DFT results

crystal & symmetry & case & theory & remark & result \\
\hline
Si3Ge (P-4m2) with B on 2.08% of the Si sites (7.5×10²⁰ cm⁻³) & - & ordered alloy, periodic array of neutral dopants, site beside 4 Si, at the undoped r2SCAN lattice, site symmetry -42m, no spin-orbit coupling & LAK on r2SCAN geometries & the same calculation in HSE06 missed its lab check; another form is close in energy, and other methods may prefer it & hole optical mass from rigid-band filling of the pure host to the same carrier concentration 0.359 m0; unscreened plasma energy of the undoped host in the rigid-band approximation at the same hole concentration 1.70 eV \\
amorphous SiO2 with 4.1 OH/nm² & - & band of the twist of CH2 bonded to C and Si (mixed with the rock of CH3 bonded to C; the higher in wavenumber of 2 such; one mode per cell) at the reacting site after the step O-H* + Si(nPr)Cl3 → O-Si(nPr)Cl2* + HCl, 1.5 nm² cell & rev-vdW-DF2 & not checked against measurements; one small patch, and a learned potential made the glass; the product may have lower forms & infrared intensity I⊥ (per cell, field perpendicular to the surface plane) 0.0 km/mol \\
CH-covered Si-terminated NiSi2(111) & - & 1.15 nm² cell & optB88-vdW//rev-vdW-DF2 & not checked against measurements; the surface itself rearranges; lies above a mixture of thinner and denser layers in rev-vdW-DF2 & average formation energy per adsorbate at a coverage of 3.5 nm⁻², relative to gas-phase CH4 and H2 1.69 eV \\
thorium solute at the Σ7 CSL symmetric tilt boundary (321)[-111] in fcc iridium & - & one solute atom per 0.83 nm² & DFT-r2SCAN & not checked against measurements & segregation energy to the free surface, referenced to a substitutional solute in bulk Ir, most favourable site on either fracture surface (negative favours segregation) -5.44 eV \\
hexagonal CdS & P6_3mc & I2 stacking fault on (0001), under 2% tensile biaxial strain in the plane, repeated every 46 Å & TASK on r2SCAN geometries & not checked against measurements & theoretical BGN 0.050 eV; valence band maximum relative to that of the perfect crystal 0.013 eV; conduction band offset relative to the perfect crystal (positive upward) -0.037 eV \\
free-standing HfO2 slab (parent phase: antipolar orthorhombic Pbca, orientation: (100), cation layers: 6) & - & indexed on a 10.0 × 5.2 × 5.0 Å cell, at +1.5% biaxial strain, bare & HSE06 on r2SCAN+rVV10 geometries & this method missed its lab check; it may have no barrier to the lower form; only metastable; the k-mesh can miss a band edge & ionization energy from the bulk VBM averaged over both surfaces 8.83 eV \\
clean Rh(111) & - & Cl atom (in Cl2Si; bonded to Si, and to Rh of the surface; one of 2 alike) of reacted Si2Cl6 (split into 2 × Cl2Si (on Rh) and 2 × Cl (on Rh)), coverage 1.01 per nm² & PBEsol ΔSCF on r2SCAN+rVV10 geometries & not checked against measurements; other products may be lower & ΔBE(Cl 2p3/2) vs. Cl bonded to Si in Si2Cl6(g) (adsorbate-free surface work function Φ added) -2.31 eV \\
gaseous benzotriazole & - & C atom (bonded to H and 2 C; C-C 1.38 to 1.41 Å; the higher in binding energy of 2 such), isolated molecule & r2SCAN ΔSCF on r2SCAN+rVV10 geometries & - & carbon 1s ionisation energy referred to the vacuum level and calibrated against one measured line 290.62 eV; C 1s binding energy shift relative to C bonded to 4 H in gas-phase CH4 -0.22 eV; initial-state contribution to the C 1s core-level shift relative to C bonded to 4 H in gas-phase CH4 1.25 eV; final-state relaxation contribution to the C 1s chemical shift from carbon bonded to 4 hydrogen atoms in the free CH4 molecule -1.47 eV \\
NO* dissociation to N* and O* on the Al-terminated θ-CuAl2(001) surface & - & - & rev-vdW-DF2 & not checked against measurements & reaction energy at infinite separation of the adsorbed species -3.63 eV \\
Cl2 adsorbed on 4H-SiC(0001), with one H on each top Si atom & - & coverage 1.02 per nm², intact & r2SCAN+rVV10 & - & total Bader charge summed over the adsorbate atoms, net of nuclear charge -0.06 e; adsorbate-induced shift of the vacuum level 0.23 eV \\
the gas-phase dissociative ionization e⁻ + MoCl4I → MoCl3I + Cl⁺ + 2 e⁻ & - & - & r2SCAN-D4//ωB97X-D3(BJ) & not checked against measurements & Eth (thermochemical, 0 K) 15.14 eV \\
a Si dangling bond (backed by two Ge and one O) near the interface of HfO2/SiO2 on Si0.75Ge0.25(001) strained to Si & - & 0.4 Å into the Si0.75Ge0.25 from interface 4, the lower (001) face of Si0.75Ge0.25 against SiO2, total charge -1, reaction: Si-H + H in a bond of the channel → bare Si + H2 & r2SCAN + harmonic transition-state theory & one path at one site in one model; the bonds that change differ from those named; an end point may not be fully relaxed; only H's modes are counted; no tunnelling; the same calculation in HSE06 missed its lab check & H/D KIE for the forward step at 125 °C 3.1; H/D KIE for the forward step at 400 °C 2.1 \\
Al3Sc & Pm-3m & In migration by the vacancy mechanism, on Al's site, paired with a vacancy of Al & RPBE on r2SCAN geometries & not checked against measurements & solute–vacancy binding energy (positive = attractive) 0.17 eV \\
ionizing collision of an electron with a free NClBr2 molecule producing NBr2 + Cl⁺ + 2e & - & - & B2GP-PLYP-D3(BJ)//ωB97X-D3(BJ) & not checked against measurements & Eth (thermochemical, 0 K) 14.44 eV \\
amorphous In-Ga-Zn oxide (In:Ga:Zn = 4:1:1) & - & O atom (bonded to 3 In; 2.73 Å from the defect) at an O vacancy holding two H (charge 0; as two H on metals; the missing O was bonded to 4 In; nearest metals In at 2.2 Å, In at 2.2 Å, In at 2.2 Å, In at 2.3 Å and In at 3.7 Å) & LAK on r2SCAN geometries & such values missed their lab check; a learned potential made the glass; includes a lasting rearrangement of the glass & nuclear quadrupole coupling constant C_Q of ¹⁷O 4.66 MHz \\
wurtzite GaN with Er on 16.7% of the cation sites & - & stress-free, one quasi-random Ga40Er8N48 cell, single domain & DFT (LDA) & not checked against measurements & elastic tensor component C11 296 GPa; elastic tensor component C12 138 GPa; elastic tensor component C13 119 GPa; elastic tensor component C33 290 GPa; elastic tensor component C44 77 GPa \\
wurtzite ZnO & P63mc & Ag on Zn's site, charge 0, spin 1/2, about C3v symmetry & PBEsol on HSE06 geometries & - & summed spin population Σρ(Ag) 0.34 electrons; summed spin population Σρ(O) 0.59 electrons; summed spin population Σρ(Zn) 0.07 electrons \\
polar orthorhombic (Pca21) HfO2 with Al on 3.12% of the cation sites and Nb on 3.12% of the cation sites & - & stress-free, one quasi-random Hf30AlNbO64 cell, uniform polarization reversal through the tetragonal structure & DFT-r2SCAN & the same calculation in r2SCAN+rVV10 missed its lab check; the tetragonal structure is distorted; real films switch at far lower fields & intrinsic coercive field from the maximum slope of the switching path, forward 14.5 MV/cm; backward intrinsic coercive field (maximum-slope estimate from the switching path) 13.7 MV/cm \\
a-HfO2/a-In3GaZn2O8 stack & - & In atom (bonded to 4 O at 2.04 to 2.12 Å; 6.2 Å into the amorphous In3GaZn2O8 from the interface) in a stack & DFT-HSE06 & one small model of the interface & net charge on In from ground-state IAO population analysis 1.22 e \\
the aqueous cleavage of the Al-O bond of [Al(H2O)5-OH2]³⁺ by water & - & 3 further explicit waters, in pure water, water exchange & r2SCAN-D4/SMD//B3LYP-D4 & this method missed its lab check; continuum solvation is poor at so high a charge; ωB97M-V's barriers on metals are below measured ones & largest free energy barrier at 25 °C measured from the reactants or any preceding minimum 57.0 kJ mol⁻¹; base-10 logarithm of the per-bond Eyring rate (s⁻¹) in neat water at 25 °C 2.8 \\
cubic CoAl & Pm-3m & - & RPBE on rescaled PBEsol geometries & not checked against measurements & bulk ballistic conductance per unit area along [100] at 300 K 0.467 ×10¹⁵ S/m² \\
gas-phase dissociative electron attachment e⁻ + In(OiPr)3 → In(OiPr)2 + OiPr⁻ & - & - & ωB97M-V//ωB97X-D3(BJ) & not checked against measurements & Eth (thermochemical, 0 K) 1.40 eV \\
SiCl4 on AlN(10-10) with NH2 on all top Al sites and H on all top N sites, one per site & - & coverage 1.08 per nm², intact & r2SCAN+rVV10 & not checked against measurements & ΔE_ads (negative means binding) -1.01 eV \\
gas-phase reaction SiHBr3 → SiBr2 + HBr & - & - & RPBE//PBE0-D3(BJ) & not checked against measurements & reaction enthalpy at 298 K 177.8 kJ mol⁻¹ \\
Si(100)-(2×1), with one OH and one H on each dimer, and every OH on the same side of the row & - & O atom (in C4H8O; bonded to C, and to Si of the surface) of reacted butanal (inserted into a surface Si-Si bond), coverage 0.85 per nm² & HSE06 ΔSCF on r2SCAN+rVV10 geometries & not checked against measurements; other products may be lower & core-level O 1s binding-energy shift (relative to O bonded to C in gaseous butanal) -2.17 eV \\
gaseous Fe(C6H6)(dmbd) & - & dmbd: 2,3-dimethylbutadiene & PBE0-D3(BJ) & - & closest Fe-C separation between the central atom and its ligands 1.996 angstrom; longest Fe-C bond length, centre to ligand 2.076 angstrom; intrinsic atomic orbital charge on the central Fe 0.74 e; Bader charge of the central Fe atom 0.76 e \\
gas-phase dissociative electron attachment e⁻ + GaMeF2 → GaF2 + CH3⁻ & - & - & ωB97M-V//ωB97X-D3(BJ) & not checked against measurements & Eth (thermochemical, 0 K) 3.26 eV \\
uncovered monoclinic ZrO2 (-111) & - & etch step CH3F(g) → CH3 (on 1 O) + F (on 1 Zr) (CH3F breaking its C-F bond), 1.33 nm² cell & r2SCAN+rVV10 & - & Bader atomic charge of the reacting zirconium atom in the transition-state structure 2.71 e; Bader atomic charge of the reacting oxygen atom in the transition-state structure -1.19 e; Bader atomic charge of the reacting carbon atom in the transition-state structure 0.17 e; Bader atomic charge of the reacting fluorine atom in the transition-state structure -0.68 e \\
gas-phase reaction Sn(OiPr)4 + HF → SnF(OiPr)3 + iPrOH & - & - & transition-state theory on PBE0-D3(BJ) & not checked against measurements; the saddle lies below the separated products; the reactants first form a complex; the barrier from the reactants' complex may be much higher & log10(k′/s⁻¹), with k′ the pseudo-first-order rate constant at 100 Pa co-reactant and 200 °C 6.3; log10(k′/s⁻¹), with k′ the pseudo-first-order rate constant at 100 Pa co-reactant and 300 °C 5.7; log10(k′/s⁻¹), with k′ the pseudo-first-order rate constant at 100 Pa co-reactant and 400 °C 5.3 \\
TiF4 adsorbate on the silicon-terminated (111) face of TiSi2 in the C54 structure & - & - & rev-vdW-DF2 & this method missed its lab check & binding energy to the surface (negative if bound) -0.22 eV; formation energy with Ti(s), HF(g) and H2(g) as reference states -5.93 eV \\
ZrO2 with the monoclinic P21/c structure, Sr acceptors on 3.12% of the cation sublattice, O-site vacancies (1.56%) providing charge compensation & - & clamped to the polar phase's (001) plane at -3% biaxial strain, in its own lowest orientation, one quasi-random Zr31SrO63 cell & r2SCAN+rVV10 & not checked against measurements & smallest pseudocubic lattice constant 4.914 angstrom; length of the middle pseudocubic axis 5.123 angstrom; longest edge of the pseudocubic cell 5.415 angstrom \\
a shorted capacitor of tetragonal (P4mm) PbZr0.5Ti0.5O3 (001) between SrO-ended SrNbO3(001) electrodes & - & 17 cation planes thick, ending in (Zr,Ti)O2, ordered alloy, cubic perovskite SrNbO3 strained to fit the film, abrupt single-domain model & PBEsol with a finer k-mesh on r2SCAN+rVV10 geometries & the same calculation in r2SCAN+rVV10 missed its lab check; sensitive to the k-mesh; carriers spilled into the film in r2SCAN+rVV10, so barriers and fields reflect a pinned band edge, not the interface; includes any change in the interface's bonding & switching-induced shift of the electron injection barrier (P away from minus toward the electrode) 0.85 eV \\